DFT results

[LAK] A15 Ta3Sn, Cd atom occupying a Sn lattice site (CdSn), 25% Cd doping: density of states within about 0.4 eV of the Fermi level = 1.019 states/eV per atom
[DFT-HSE06] Mg6GaAl (space group P4/mmm), Pb substituting for Al, 1 in 4: density of states within about 0.4 eV of the Fermi level = 0.350 states/eV per atom
[BLYP] PuRu3C (space group Pm-3m), Hf substituting for Pu, 25% Hf (remark: doubtful: the run may have ended in a false, metastable or unconverged electronic or spin state): density of states within about 0.4 eV of the Fermi level = 1.724 states/eV per atom, net spin moment of the cell = 0.033 μB, largest spin moment on one atom = 0.114 μB
[DFT-r2SCAN] HfTiSe2Te2 (space group P-3m1), neutral vacancy on the Te sublattice (VTe), 54-atom simulation cell: density of states within about 0.4 eV of the Fermi level = 0.502 states/eV per atom
[r2SCAN+D3(BJ)-ATM] Sr2Ag4BiSb3 (space group C222), As atom occupying a Sb lattice site (AsSb) (4-fold site), 1 out of 9 (remark: doubtful): density of states within about 0.4 eV of the Fermi level = 0.231 states/eV per atom
[DFT-PBEsol] Zr3Se2 (space group I4/mmm), C atom occupying a Se lattice site (CSe), 3.85% C doping: density of states within about 0.4 eV of the Fermi level = 0.616 states/eV per atom
[r2SCAN+SOC] BaMgPdAl (space group R3m), Ge atom occupying an Al lattice site (GeAl), 1 out of 8: density of states within about 0.4 eV of the Fermi level = 0.656 states/eV per atom
[DFT-HSE06] SrAg6Sn2 (space group P4/mmm), neutral vacancy on the Sr sublattice (VSr), 36-atom simulation cell: density of states within about 0.4 eV of the Fermi level = 0.284 states/eV per atom
[AM05] Au5CuBi (space group P4/mmm), Ge atom occupying a Bi lattice site (GeBi), 1 out of 4: density of states within about 0.4 eV of the Fermi level = 0.344 states/eV per atom
[DFT-HSE06] CaY2ZrAs4 (space group P2/m), neutral vacancy on the Ca sublattice (VCa), 32-atom simulation cell: density of states within about 0.4 eV of the Fermi level = 0.232 states/eV per atom
[DFT-PBEsol] ZrCu6Ga6 (space group Immm), Mn atom occupying a Cu lattice site (MnCu) (site 1 of 2), 8.33% Mn doping: density of states within about 0.4 eV of the Fermi level = 0.336 states/eV per atom, spin polarisation near the Fermi level = -9.36 %, net spin moment of the cell = 2.987 μB, largest spin moment on one atom = 2.680 μB
[mBEEF] Ti3MoSi4 (space group Cmc2_1), Ge atom occupying a Si lattice site (GeSi) (site 3 of 3), 6.25% Ge doping: density of states within about 0.4 eV of the Fermi level = 0.558 states/eV per atom
[MVS] ScNiAl (space group P31m), neutral Ni vacancy (9-fold site), 27-atom cell: density of states within about 0.4 eV of the Fermi level = 0.648 states/eV per atom
[r2SCAN+SOC] D022 VAl3 (space group I4/mmm), Hf substituting for Al (site 2 of 2), 1 in 27: density of states within about 0.4 eV of the Fermi level = 0.282 states/eV per atom
[DFT-PBEsol] Pt2Sn3 (space group P6_3/mmc), Cu atom occupying a Pt lattice site (CuPt), 25% Cu doping: density of states within about 0.4 eV of the Fermi level = 0.333 states/eV per atom
[DFT-r2SCAN] PtPdGe2 (space group Pmn2_1): density of states within about 0.4 eV of the Fermi level = 0.267 states/eV per atom, shear modulus (Hill average) = 60.86 GPa, Young's modulus (Hill average) = 160.6 GPa, Poisson's ratio (Hill average) = 0.319, longitudinal speed of sound in a polycrystal = 4.484 km/s, transverse speed of sound in a polycrystal = 2.312 km/s
[DFT-r2SCAN] Pt8Ag (space group I4/mmm): density of states within about 0.4 eV of the Fermi level = 1.008 states/eV per atom
[DFT-PBEsol] Hf4AlGaS (space group P-1): density of states within about 0.4 eV of the Fermi level = 0.607 states/eV per atom, energy of mixing from Hf4Ga2S and Hf4Al2S in the C2/m structure = 5.273 meV/atom
[DFT-PBEsol] HfPdZn4 (space group P4/mmm), neutral vacancy on the Zn sublattice (VZn) (13-fold site), 24-atom simulation cell: density of states within about 0.4 eV of the Fermi level = 0.504 states/eV per atom
[HSE12] AuCu2InSn4 (space group P-3m1): density of states within about 0.4 eV of the Fermi level = 0.342 states/eV per atom
[r2SCAN+SOC] TaWMo4Al2 (space group R-3m): density of states within about 0.4 eV of the Fermi level = 0.887 states/eV per atom
[r2SCAN+rVV10] YMnVSi2 (space group I-4m2), neutral vacancy on the vanadium sublattice (v_V), 25-atom simulation cell (remark: doubtful): density of states within about 0.4 eV of the Fermi level = 0.429 states/eV per atom, spin polarisation near the Fermi level = -14.84 %, net spin moment of the cell = 6.715 μB, largest spin moment on one atom = 3.264 μB
[DFT-PBEsol] bcc V, Co at a substitutional site (Co_V), 3.12% Co doping: density of states within about 0.4 eV of the Fermi level = 1.513 states/eV per atom
[AM05] Ta2PtAl3 (space group R-3m), neutral Pt-on-Ta antisite, 24-atom cell: density of states within about 0.4 eV of the Fermi level = 0.450 states/eV per atom